First-principles data

Task: estimate the PBE+D3(BJ) result for a neutral Nb vacancy in NbWS4 [Pmmn] (24-atom cell).
Answer: mean radial displacement of the defect's first coordination shell (positive outward) 0.027 Å and maximum displacement of a host atom from its unrelaxed position 0.086 Å

Q: What does PBEsol give for a neutral O vacancy (site 1 of 2) in Na2BiNbO6 [R3] (30-atom cell)?
A: The mean radial displacement of the defect's first coordination shell (positive outward) is -0.046 Å and the maximum displacement of a host atom from its unrelaxed position is 0.985 Å.

Q: What does PBEsol give for a neutral vacant silicon site in naquite (FeSi) (cell size N_atoms = 32)?
A: The mean radial displacement of the defect's first coordination shell (positive outward) is -0.036 Å and the maximum displacement of a host atom from its unrelaxed position is 0.088 Å.

Q: What does r2SCAN give for a neutral vacant silicon site in SiO2 [Fddd] (cell size N_atoms = 36)?
A: The mean radial displacement of the defect's first coordination shell (positive outward) is -0.184 Å and the maximum displacement of a host atom from its unrelaxed position is 0.782 Å.

Task: estimate the PBE result for a neutral silicon-on-germanium antisite (site 2 of 3) in Si3Ge3N8 [Pm] (cell size N_atoms = 28).
Answer: mean radial displacement of the defect's first coordination shell (positive outward) -0.084 Å and maximum displacement of a host atom from its unrelaxed position 0.093 Å

Q: What does PBEsol give for a neutral vacant scandium site (site 1 of 2) in Sc2PbSnO6 [R3] (cell size N_atoms = 30)?
A: The mean radial displacement of the defect's first coordination shell (positive outward) is 0.249 Å and the maximum displacement of a host atom from its unrelaxed position is 0.475 Å.

Task: estimate the PBEsol result for a neutral B-on-As antisite (site 2 of 2) in B5N3As2 [R3m] (40-atom cell).
Answer: mean radial displacement of the defect's first coordination shell (positive outward) -0.244 Å and maximum displacement of a host atom from its unrelaxed position 0.251 Å

Q: What does rev-vdW-DF2 give for a neutral vacant tungsten site in WMoTe4 [P-6m2] (cell size N_atoms = 24)?
A: The mean radial displacement of the defect's first coordination shell (positive outward) is -0.079 Å and the maximum displacement of a host atom from its unrelaxed position is 0.267 Å.

Task: estimate the r2SCAN result for a neutral nitrogen-on-carbon antisite in Nb3CN2 [P-6m2] (cell size N_atoms = 24).
Answer: mean radial displacement of the defect's first coordination shell (positive outward) 0.005 Å and maximum displacement of a host atom from its unrelaxed position 0.012 Å

Task: estimate the PBE result for a neutral vacant cobalt site in B2 CoFe [Pm-3m] (cell size N_atoms = 32).
Answer: mean radial displacement of the defect's first coordination shell (positive outward) -0.081 Å and maximum displacement of a host atom from its unrelaxed position 0.081 Å

Task: estimate the PBEsol result for a neutral vacant oxygen site (site 2 of 2) in IrO2 [Cmmm] (+1% biaxial strain in the (110) plane, 24-atom supercell).
Answer: mean radial displacement of the defect's first coordination shell (positive outward) -0.060 Å and maximum displacement of a host atom from its unrelaxed position 0.068 Å

Q: What does PBEsol give for a neutral vacant nitrogen site (site 1 of 2) in beta-Si3N4 [P63/m] (cell size N_atoms = 28)?
A: The mean radial displacement of the defect's first coordination shell (positive outward) is -0.092 Å and the maximum displacement of a host atom from its unrelaxed position is 0.094 Å.